DFT results

Formula & Symmetry & System & Method & Remark & Result \\
\hline
Ba2YS3 & #164 & - & PET-OMAD-S (machine-learned potential) & - & min. optical phonon freq. at Γ (imag. as negative) 78.55 1/cm \\
antiperovskite Sm3AlC & - & - & HSE & - & near-Fermi-level density of states (DOS, window half-width ≈ 0.4 eV) 0.551 states/eV per atom; spin polarisation in the vicinity of the Fermi level 4.33 %; largest single-site spin moment (m_max) 5.024 Bohr magnetons \\
Hf2TiN2 & #12 & - & GGA-PBEsol & - & ΔHf -1.67 eV per atom \\
In6Ga2TeSe7 & #8 & freestanding sheet, 1 ML & rVV10 & doubtful & ionization energy 5.89 eV \\
RhIn4 & P4/mmm & (001) surface, 12.0 Å film & DFT-LDA & doubtful & near-Fermi-level density of states (DOS, window half-width ≈ 0.2 eV) 0.490 states/eV per atom \\
Co2Rh3NiAl6 & Immm & - & PET-OMat-S (machine-learned potential) & - & compression modulus 177 GPa \\
Ta5Ru6Cu (001) surface & #71 & 13.1-Å-thick slab & rev-vdW-DF2 & doubtful & near-Fermi-level density of states (DOS, window half-width ≈ 0.2 eV) 0.656 states/eV per atom \\
ZrSnPt3Se10 & #156 & As on the Se site (As_Se) (site 7 of 10), site fraction 1/30 & HSE06+D3(BJ) & - & energy of substitution 0.48 eV \\
CrB-type TaB (100) surface & - & 4.9-Å-thick slab & BEEF-vdW & - & near-Fermi-level density of states (DOS, window half-width ≈ 0.2 eV) 0.685 states/eV per atom \\
B2 VRu & #221 & Hf on the Ru site (Hf_Ru), Hf doping level: 12.5% & HSE & - & near-Fermi-level density of states (DOS, window half-width ≈ 0.4 eV) 0.945 states/eV per atom \\
BaCd & #51 & - & PET-OMat-S (machine-learned potential) & - & compression modulus 20 GPa \\
Cs2NaNbOF5 & #107 & neutral F-site vacancy (V_F) (next to 1 Na and 1 Nb), 30-atom cell, chemical potentials of the pure elements & r2SCAN+SOC & doubtful: it includes the strain energy of another functional's geometry & defect formation energy 6.84 eV \\
CuSnSb2 & #122 & neutral Sb-site vacancy (V_Sb), 32-atom cell, chemical potentials of the pure elements & HSE & doubtful: it includes the strain energy of another functional's geometry & defect formation energy 1.72 eV \\
CoNiCu3Al5 (110) surface & #99 & 4.1-Å-thick slab & HSEsol & doubtful & spin polarisation in the vicinity of the Fermi level -7.58 % \\
Fe3Co5Pd2 & P3m1 & Al substituting for Fe (site 3 of 3), 16.7% Al & r²SCAN & - & length of lattice vector a 2.634 angstrom; c 20.38 angstrom; average distance from the impurity site to the 12 nearest atoms 2.596 angstrom; change in cell volume per atom 0.786 % \\
hexagonal Rb2GeF6 & #186 & Ba on the Rb site (Ba_Rb) (site 1 of 2), site fraction 1/8 & r²SCAN & doubtful: the cell isn't fully relaxed & total spin magnetic moment of the cell 1 Bohr magnetons; largest single-site spin moment (m_max) 0.279 Bohr magnetons \\